When Cl1 O2 Sb1 Sr1 (P2_1/m) is calculated with hybrid DFT (HSE06), the hole mass (harmonic mean over directions) is 1.357 m_e.